DFT results

r²SCAN+rVV10 gives a film of GaN(10-10) [P6_3mc] on B(01-12) [R-3m] an interfacial work of separation of 2.85 J m⁻², a shortest interatomic distance across the interface of 1.48 Å and an interfacial dipole of -0.751 eV.
r²SCAN+rVV10 gives a film of LiOH(001) [P4/nmm] on RbLaO2(10-14) [R-3m] an interfacial work of separation of 0.601 J m⁻², a shortest interatomic distance across the interface of 1.57 Å and an interfacial dipole of -1.16 eV.
r²SCAN with HSE06 band edges predicts that Ti3Ga/HfSiO4 (remark: a learned potential made the glass; doubtful) has a hole injection barrier of 4.91 eV.
r²SCAN+rVV10 gives a film of BN(0001) [P6_3/mmc] on TmOI(001) [P4/nmm] an interfacial work of separation of 0.272 J m⁻², a shortest interatomic distance across the interface of 3.60 Å and an interfacial dipole of -0.0714 eV.
r2SCAN meta-GGA predicts that CdTe(110) contacted by WSi2 has an interface energy per unit area of 2.35 J m⁻².
r²SCAN+rVV10 predicts that a film of TaS2(0001) [P6_3/mmc] on Pd3B(010) [Pnma] has an interfacial work of separation of 1.70 J m⁻², a shortest interatomic distance across the interface of 2.32 Å and a CPD of 1.63 eV.
DFT-LDA predicts that TiRhAs in Pnma (compare: structure) has a calculated Kohn–Sham gap in the local-density approximation (LDA) of 0.00 eV.
DD-r²SCANH with spin-orbit coupling gives Zn8TeSe7 in F-43m a calculated bandgap of 2.3 eV.
r²SCAN+rVV10 gives a film of Pd(111) [Fm-3m] on MgSb2O6(100) [P4_2/mnm], coincidence cell 2 (remark: this method failed a lab check: work of separation) an interfacial work of separation of 1.38 J m⁻².
r²SCAN+rVV10 gives R-3m KLuS2(10-14) on R-3m RbLuS2(10-14) an interfacial work of separation of 1.09 J m⁻², a shortest interatomic distance across the interface of 2.69 Å and an interfacial dipole of 0.192 eV.
r²SCAN+rVV10 predicts that Nb4Co2PdSe12 (2L) has an out-of-plane interlayer force constant per unit area of 66.8 GPa/nm, a tangential stiffness of 17.5 GPa/nm and an interlayer gap d_gap (nucleus to nucleus) of 1.33 Å.
r²SCAN with HSE06 band edges gives SiGe(001) contacted by Ca5Si3 an electron injection barrier of 0.411 eV and a hole injection barrier of 0.623 eV.